{"formula": "a-InGaZnO4", "case": "metal with a share of the trapped electrons at interstitial H (charge -1; with two electrons trapped on metals)", "xc": "r²SCAN ΔSCF", "remark": "not checked against measurements; a learned potential made the glass; without the cell's charged background, about 0.2 eV higher per unit of positive charge; some sites may ionize in a larger cell; some sites aren't minima in HSE06; most sites include a lasting rearrangement of the glass; most sites are probably less stable than at charge +1", "core-level In 3d binding-energy shift (relative to its element's mean in the defect-free film, mean over 68 sites where that is In) [eV]": -0.45, "core-level In 3d binding-energy shift (relative to its element's mean in the defect-free film, lowest of 68 sites where that is In) [eV]": -1.15, "core-level In 3d binding-energy shift (relative to its element's mean in the defect-free film, highest of 68 sites where that is In) [eV]": 0.35, "core-level In 3d binding-energy shift (relative to its element's mean in the defect-free film, mean over the 19 sites where it's bonded to 3 O) [eV]": -0.33}